Calculated properties

r2SCAN+rVV10 gives a freestanding sheet of MnCoSe2 (P-4m2) (number of layers: 1) a DOS within ~0.2 eV of E_F of 0.760 states/eV per atom, a DOS spin polarization near E_F of -8.52 % and a max. atomic spin moment m_s of 3.759 μ_B.
vdW-DF-cx predicts that the (100) surface of NbW2Mo4 (Fmmm) (7.9 Å film) has a DOS within ~0.2 eV of E_F of 0.908 states/eV per atom.
HISS gives a Mo3Cr4(110) slab (I4/mmm) (10.5 Å thick film) a DOS within ~0.2 eV of E_F of 0.524 states/eV per atom.
HSE12s predicts that a film, in (100) orientation, of BaAuNiSn2 (around 9 Å in thickness, indices relative to the ordered structure's axes, outermost Sn exchanged for Ge) has a DOS within ~0.2 eV of E_F of 0.526 states/eV per atom.
v2-sregTM predicts that the (100) surface of Hf2TaNbGe2 (Immm) (7.6 Å film) has a DOS within ~0.2 eV of E_F of 1.089 states/eV per atom.
r2SCAN+SOC predicts that a Hf4AlP(100) slab (I422) (16.3 Å thick film) has a DOS within ~0.2 eV of E_F of 0.469 states/eV per atom.
HSE predicts that a Hf2Rh2Au(100) slab (P4/mbm) (7.4 Å thick film) (remark: doubtful) has a DOS within ~0.2 eV of E_F of 0.522 states/eV per atom.
LDA predicts that a TaMoN(010) slab (Cm) (7.3 Å thick film) has a DOS within ~0.2 eV of E_F of 0.644 states/eV per atom.
SOGGA gives a Nb5Te4(101) slab (I4/m) (13.7 Å thick film) a DOS within ~0.2 eV of E_F of 0.634 states/eV per atom.
GGA-PBEsol predicts that a film, in (10-10) orientation, of Hf6Sb2As (around 13 Å in thickness, indices relative to the ordered structure's axes, outermost Hf exchanged for Zr) has a DOS within ~0.2 eV of E_F of 0.740 states/eV per atom.
TM gives an YAuAgIn(110) slab (F-43m) (4.9 Å thick film) a DOS within ~0.2 eV of E_F of 0.579 states/eV per atom.
r2SCAN+SOC predicts that BaRh2In5 (Immm) has a DOS within ~0.2 eV of E_F of 0.488 states/eV per atom.
optPBE-vdW gives the (101) surface of Hf4SnGe (P4/mcc) (6.3 Å film) a DOS within ~0.2 eV of E_F of 0.896 states/eV per atom.
GGA-PBEsol gives a V2Pt3(110) slab (I4/mmm) (3.8 Å thick film) (remark: doubtful) a DOS within ~0.2 eV of E_F of 1.346 states/eV per atom.
HSE predicts that a Ti5Rh4Pt(101) slab (P4/mmm) (5.7 Å thick film) has a DOS within ~0.2 eV of E_F of 0.590 states/eV per atom.
LDA predicts that a Sc2TiNbGe2(001) slab (P-4m2) (22.0 Å thick film) has a DOS within ~0.2 eV of E_F of 0.769 states/eV per atom.